Within GGA-PBEsol, FeCo2Ni [P4/mmm] (on the lattice of WCo2Ni) is found to have a DOS near E_F (about ±0.2 eV) of 0.988 states/eV per atom, an average Fermi velocity of 3.154 10⁵ m/s, a spin polarization P close to the Fermi level of -65.15 %, a polycrystalline shear modulus in the Voigt-Reuss-Hill approximation of 78.31 GPa, a Hill-averaged Young's modulus of 202.4 GPa and a C11 of 225.8 GPa.

SmNi2Sb2 [I4/mmm] was studied in DFT-LDA (remark: not the ground state), where its DOS near E_F (about ±0.2 eV) equals 3.191 states/eV per atom, its spin polarization P close to the Fermi level equals 85.17 % and its highest spin magnetic moment among all atomic sites equals 5.602 μB.

Sr2Pd4As3Pb [P-4m2] (-0.75% biaxial strain in the (110) plane) was studied in rSCAN, where its DOS near E_F (about ±0.2 eV) equals 0.536 states/eV per atom.

BaAsF [Cmcm] was studied in r²SCAN (remark: doubtful: the k-mesh, or the interpolation on it, may be too coarse), where its DOS near E_F (about ±0.2 eV) equals 0.172 states/eV per atom.

Within HSE, Sr2Au6In [Fm-3m] (remark: doubtful) is found to have a DOS near E_F (about ±0.2 eV) of 0.186 states/eV per atom.

Within GGA-PBEsol, CrIr3Ru2 [Amm2] (-1.5% uniaxial strain along [010], other dimensions held) is found to have a DOS near E_F (about ±0.2 eV) of 0.739 states/eV per atom, an E_strain of 6.877 meV per atom and a uniaxial stress (tension positive) of -10.98 GPa.

Si5C2Ge3 [R3m] was studied in GFN1-xTB (tight binding), where its DOS near E_F (about ±0.2 eV) equals 0.110 states/eV per atom.

Ti2NbGa2 [P4/mbm] was studied in BLYP, where its DOS near E_F (about ±0.2 eV) equals 0.989 states/eV per atom.

CoAg [P3m1] (on the lattice of CoCu) was studied in r²SCAN, where its DOS near E_F (about ±0.2 eV) equals 0.359 states/eV per atom, its average Fermi velocity equals 7.036 10⁵ m/s, its spin polarization P close to the Fermi level equals -37.79 % and its highest spin magnetic moment among all atomic sites equals 1.827 μB.

Y3AsS [P2_1/m] (on the lattice of Sc3AsS) was studied in DFT-LDA, where its DOS near E_F (about ±0.2 eV) equals 0.742 states/eV per atom.

Within SOGGA, Sc4PdNi3 [R-3m] (-3% biaxial strain in the (0001) plane) is found to have a DOS near E_F (about ±0.2 eV) of 0.660 states/eV per atom, an E_strain of 19.22 meV per atom and an average in-plane stress (σ_xx + σ_yy)/2 (tensile > 0) of -6.507 GPa.

Within optB86b-vdW, AgCu5 [P2/m] is found to have a DOS near E_F (about ±0.2 eV) of 0.275 states/eV per atom.

Within DFT-LDA, fluorite-type SnO2 [Fm-3m] is found to have a DOS near E_F (about ±0.2 eV) of 0.052 states/eV per atom.

Ca3Ga4Si2 [C2/m] was studied in GGA-PBEsol, where its DOS near E_F (about ±0.2 eV) equals 0.304 states/eV per atom.

Within TPSS, PbRhO3 [P6_3/mmc] is found to have a DOS near E_F (about ±0.2 eV) of 0.554 states/eV per atom.

Ba3Ga4Si2 [C2/m] was studied in r2SCAN-L, where its DOS near E_F (about ±0.2 eV) equals 0.438 states/eV per atom.